Simulation summary

Task: estimate the r2SCAN meta-GGA result for a Zn atom (neighbours O at 1.92, 1.97, 2.01 and 2.12 Å; nearest metal Ga at 2.80 Å; 1.83 Å from the defect) at an O vacancy (charge +1; the missing O was bonded to 1 In, 1 Ga and 1 Zn; nearest metals Ga at 1.6 Å, Zn at 1.8 Å, In at 2.0 Å, Zn at 3.4 Å and In at 3.4 Å) in amorphous InGaZnO4 cooled from the melt at 3 K/ps (remark: not checked against measurements; a learned potential made the glass; the isotropic part lacks core polarization; this form is never the stable one in HSE06).
Answer: ⁶⁷Zn isotropic hyperfine parameter A_iso 26.7 MHz, smallest-magnitude ⁶⁷Zn A-tensor principal component 24.4 MHz, zinc-67 principal hyperfine parameter A of intermediate magnitude 25.9 MHz and ⁶⁷Zn hyperfine principal value (largest in magnitude) 29.9 MHz